LDA gives SnS-structured monolayer GeS (at +2% strain along the armchair axis with the other axis held, in a form with no polar shift, on the polar form's lattice) (remark: not checked against measurements) an energy relative to the polar phase of 125.58 meV per 4-atom cell.

r²SCAN predicts that a single-layer SnS sheet with the SnS-type lattice (at -4% biaxial strain, in a form with no polar shift, on the polar form's lattice) (remark: not checked against measurements) has an energy relative to the polar phase of 107.03 meV per 4-atom cell.